DFT results

According to vdW-DF2, the WCl<sub>5</sub> adsorption complex on clean Ti(0001) (molecular adsorption, coverage 0.84 nm⁻²) (remark: at best metastable, as a reacted form is lower in r2SCAN+rVV10) has a closest bonding distance of adsorbate W to surface Ti of 2.59 angstrom.